Computed values

Al<sub>3</sub>N<sub>2</sub>P (Imm2), (100) facet, d<sub>slab</sub> = 6.7 Å
functional: MACE-MPA-0+D3(BJ) (machine-learned potential)
specific surface energy: 1.61 J m⁻²

TiNbB<sub>2</sub> (Pmn2<sub>1</sub>), (100) facet, d<sub>slab</sub> = 7.7 Å
functional: PET-MAD-S 1.6 (machine-learned potential)
specific surface energy: 3.42 J m⁻²

In (P6<sub>3</sub>/mmc), (0001) facet, d<sub>slab</sub> = 5.5 Å
functional: GGA-PBEsol
remark: doubtful: it includes the strain energy of another functional's geometry
specific surface energy: 0.47 J m⁻²
experiment: In (I4/mmm): mean surface energy 0.674 J/m² (high temperature, near melting point)

RuRhO<sub>4</sub> (P2<sub>1</sub>/c), (001) facet, d<sub>slab</sub> = 5.1 Å
functional: r²SCAN+rVV10
remark: doubtful: it includes the strain energy of another functional's geometry
specific surface energy: 1.76 J m⁻²

ottemannite Sn<sub>2</sub>S<sub>3</sub>, (010) facet, d<sub>slab</sub> = 5.7 Å
functional: GGA-PBEsol
specific surface energy: 0.50 J m⁻²

ordered CdS<sub>0.5</sub>Se<sub>0.5</sub> (P3m1), (11-20) facet, d<sub>slab</sub> = 8.6 Å
functional: GGA-PBE
specific surface energy: 0.25 J m⁻²

Ni3Fe (Pmmn), (100) surface, 6.1 Å film
functional: SevenNet-0 (machine-learned potential)
specific surface energy: 1.74 J m⁻²

MgPt<sub>2</sub>Al (P2<sub>1</sub>), (001) facet, d<sub>slab</sub> = 5.0 Å
functional: PET-OMat-S (machine-learned potential)
specific surface energy: 1.17 J m⁻²

Ta<sub>2</sub>NbN<sub>3</sub> (P-62m), (10-10) facet, d<sub>slab</sub> = 9.0 Å
functional: GGA-PBE
remark: doubtful: it includes the strain energy of another functional's geometry
specific surface energy: 3.27 J m⁻²

ordered In<sub>0.5</sub>Al<sub>0.5</sub>As<sub>0.5</sub>Sb<sub>0.5</sub> (P3m1), (11-20) facet, d<sub>slab</sub> = 8.7 Å
functional: PET-MAD-S 1.6 (machine-learned potential)
specific surface energy: 0.53 J m⁻²

ordered Ga<sub>0.5</sub>Al<sub>0.5</sub>Sb (Cm), (010) facet, d<sub>slab</sub> = 5.6 Å
functional: MACE-MPA-0 (machine-learned potential)
specific surface energy: 0.16 J m⁻²

V5S4 (I4/m), (110) surface, 6.3 Å film
functional: GGA-PBEsol
specific surface energy: 1.11 J m⁻²